crystal & space group & functional & result \\
\hline
C5H10N2O2 & P21/c, #14 & r2SCAN + SOC & valence-band spin splitting 0.00 meV; spin-splitting parameter α of the valence band 0.00 eV Å; spin splitting of the conduction band 0.00 meV; linear spin-splitting coefficient of the conduction band 0.00 eV Å \\
C12H16CdN2O10 & P-1, #2 & r2SCAN+rVV10 & average Bader charge of N -1.35 e; average Bader charge of H 0.45 e; average Bader charge of Cd 1.38 e; average Bader charge of C 0.57 e; average Bader charge of O -1.26 e \\